AgSe3I (space group Pmna), S substituting for Se (3-fold site), 1 in 24 by MACE-MPA-0+D3(BJ) (machine-learned potential) (remark: doubtful: it relaxed to a cell whose proportions differ from the given one's by over 8%) => substitutional energy 0.06 eV
CaAu6Ge2 (space group P4/mmm), Zn_Au (12-fold site), sublattice concentration 1/24 by HSE06 => substitutional energy -0.48 eV
ordered Ge0.4Si0.6C, Pb_Si (site 2 of 3) in a sheet, sublattice concentration 1/12 by r²SCAN => DOS near EF (about ±0.4 eV) 0.115 states/eV per atom
In2Ga3P4Sb (space group Cm), C substituting for P (site 4 of 4), 1 in 12 by HSE06 => substitutional energy 3.29 eV